1. w-AlN, complex of substitutional S on the N site and substitutional C on the N site, charge +1, spin 1/2, about Cs symmetry, nucleus: S with 4 Al at 2.21 to 2.30 Å, part of the defect, 2.96 Å from the atom with the most spin: r2SCAN on HSE06 geometries (remark: the isotropic part lacks core polarization) isotropic ³³S hyperfine coupling a 33.2 MHz, axial ³³S hyperfine coupling b (A∥ = a + 2b) 7.91 MHz
2. monoclinic HfO<sub>2</sub>, complex of substitutional S on the O site and substitutional S on the O site, charge -1, spin 1/2, on the O site with 3 Hf at a mean 2.08 Å and the O site with 3 Hf at a mean 2.08 Å, about C1 symmetry, nucleus: S with 4 Hf at 2.43 to 2.89 Å and 4 O at 2.65 to 2.74 Å, part of the defect, 2.45 Å from the atom with the most spin: HSE06 (remark: the isotropic part lacks core polarization) isotropic ³³S hyperfine coupling a -1.45 MHz, axial ³³S hyperfine coupling b (A∥ = a + 2b) 0.22 MHz